Calculated properties

r2SCAN+rVV10 predicts that glassy 80.2In2O3–19.8SiO2 (mol%) (remark: a learned potential made the glass; this method failed its lab check; its conductivities tend to be low) has a thermal conductivity (Allen-Feldman, 100 K) of 0.421 W m⁻¹ K⁻¹, a thermal conductivity (Allen-Feldman, 150 K) of 0.544 W m⁻¹ K⁻¹, a thermal conductivity (Allen-Feldman, 200 K) of 0.627 W m⁻¹ K⁻¹, a thermal conductivity (Allen-Feldman, 250 K) of 0.682 W m⁻¹ K⁻¹, a thermal conductivity (Allen-Feldman, 400 K) of 0.766 W m⁻¹ K⁻¹ and a thermal conductivity (Allen-Feldman, 500 K) of 0.790 W m⁻¹ K⁻¹.

r2SCAN+rVV10 gives glassy Ge10Te77Se13 (remark: a learned potential made the glass; this method failed its lab check; its conductivities tend to be low) a thermal conductivity (Allen-Feldman, 100 K) of 0.121 W m⁻¹ K⁻¹, a thermal conductivity (Allen-Feldman, 150 K) of 0.124 W m⁻¹ K⁻¹, a thermal conductivity (Allen-Feldman, 200 K) of 0.126 W m⁻¹ K⁻¹, a thermal conductivity (Allen-Feldman, 250 K) of 0.126 W m⁻¹ K⁻¹, a thermal conductivity (Allen-Feldman, 400 K) of 0.127 W m⁻¹ K⁻¹ and a thermal conductivity (Allen-Feldman, 500 K) of 0.127 W m⁻¹ K⁻¹.

r2SCAN+rVV10 gives amorphous Sn78Al22 oxide (remark: a learned potential made the glass; this method failed its lab check; its conductivities tend to be low) a thermal conductivity (Allen-Feldman, 100 K) of 0.417 W m⁻¹ K⁻¹, a thermal conductivity (Allen-Feldman, 150 K) of 0.572 W m⁻¹ K⁻¹, a thermal conductivity (Allen-Feldman, 200 K) of 0.684 W m⁻¹ K⁻¹, a thermal conductivity (Allen-Feldman, 250 K) of 0.764 W m⁻¹ K⁻¹, a thermal conductivity (Allen-Feldman, 400 K) of 0.894 W m⁻¹ K⁻¹ and a thermal conductivity (Allen-Feldman, 500 K) of 0.935 W m⁻¹ K⁻¹.

r2SCAN+rVV10 predicts that glassy Si0.9Al0.1O0.134N1.21 (remark: a learned potential made the glass; this method failed its lab check; its conductivities tend to be low) has a thermal conductivity (Allen-Feldman, 600 K) of 1.81 W m⁻¹ K⁻¹.